hexagonal Mg(0001) on top of cubic HfW2(111) | r²SCAN+rVV10 | work of separation 3.68 J m-2 | minimum distance across the interface d_min 2.92 Å | junction contact potential -1.28 eV
cubic InP(110) on top of perovskite NdScO3(001) | r²SCAN+rVV10 | work of separation 1.33 J m-2 | minimum distance across the interface d_min 2.15 Å | interfacial dipole energy 1.36 eV
β-NaN3(01-12) on top of tetragonal SnO2(101) | r²SCAN+rVV10 | work of separation 0.734 J m-2 | minimum distance across the interface d_min 2.24 Å | interfacial dipole energy -2.11 eV
Pb(001) on ZnTiO3(10−14) (ilmenite structure) | r²SCAN+rVV10 (remark: this method failed a lab check: a work of adhesion's change between two substrates) | work of separation 0.450 J m-2 | work of adhesion (lesser of the work of separation and twice the metal surface energy) 0.451 J m-2 | wetting angle θ 91.8 °
ZrO2(111) (baddeleyite type) with a Rh(111) overlayer | r²SCAN+rVV10 (remark: this method failed a lab check: a work of adhesion's change between two substrates) | work of separation 1.47 J m-2 | work of adhesion (lesser of the work of separation and twice the metal surface energy) 1.47 J m-2 | wetting angle θ 117 °
R-3m KLaTe2(10-14) on I-42m Cu2ZnGeSe4(101) | r²SCAN+rVV10 | work of separation 0.593 J m-2 | minimum distance across the interface d_min 2.76 Å | interfacial dipole energy -1.30 eV
B-type pentoxide-structured Nb2O5(111) with an Ir(001) overlayer | r²SCAN+rVV10 (remark: this method failed a lab check: a work of adhesion's change between two substrates) | work of separation 1.28 J m-2 | work of adhesion (lesser of the work of separation and twice the metal surface energy) 1.28 J m-2 | wetting angle θ 130 °
HfO2(001) (baddeleyite type) with a RuAl(110) overlayer | r²SCAN+rVV10 (remark: this method failed a lab check: a work of adhesion's change between two substrates) | work of separation 1.85 J m-2 | work of adhesion (lesser of the work of separation and twice the metal surface energy) 1.85 J m-2 | wetting angle θ 108 °
Fm-3m BaO(100) on P-43m Cu3TaSe4(110), fit 2 | r²SCAN+rVV10 | work of separation 0.807 J m-2 | minimum distance across the interface d_min 1.83 Å | interfacial dipole energy -2.20 eV
cubic CoSi(100) on top of orthorhombic BaCl2(100) | r²SCAN+rVV10 (remark: this method failed a lab check: work of separation) | work of separation 0.668 J m-2
tetragonal SnO2(110) on top of scheelite-type HfGeO4(112), fit 2 | r²SCAN+rVV10 | work of separation 1.97 J m-2 | minimum distance across the interface d_min 1.95 Å | interfacial dipole energy 0.904 eV
cubic RbBr(110) on top of trigonal SiO2(01-11) | r²SCAN+rVV10 | work of separation 0.254 J m-2 | minimum distance across the interface d_min 2.28 Å | interfacial dipole energy -1.89 eV
AuCu3-type TmIn3(111) on top of trigonal BaMg2As2(0001) | r²SCAN+rVV10 (remark: this method failed a lab check: work of separation) | work of separation 0.895 J m-2
fcc Au(111) on top of cubic Mg2Sn(111) | r²SCAN+rVV10 (remark: this method failed a lab check: work of separation) | work of separation 1.58 J m-2
F-43m CdTe(111)A on R-3m Bi2Te3(0001), fit 2 | r²SCAN+rVV10 | work of separation 0.344 J m-2 | minimum distance across the interface d_min 3.18 Å | interfacial dipole energy 0.170 eV
hexagonal Cr2AlC(0001) on top of rhombohedral GeTe(11-20), fit 2 | r²SCAN+rVV10 (remark: this method failed a lab check: work of separation) | work of separation 2.82 J m-2